Q: What does PBEsol ΔSCF on r2SCAN+rVV10 geometries give for a surface Mo atom (bonded to 10 Mo, and to 2 C and Ru of the adsorbate; 0.1 Å above the adsorbate-free surface's top heavy atom) beside intact adsorbed (benzene)(1,3-cyclohexadiene)ruthenium on bare Mo(110) (coverage 0.89 per nm²) (remark: its lab check passed, but had no case like this; partly dissociated, with a bond stretched by over 18%)?
A: The Mo 3d5/2 core-electron binding energy (CEBE) from EF on a scale anchored to one measured line is 227.93 eV and the Mo 3d5/2 binding energy shift relative to the substrate peak is 0.04 eV.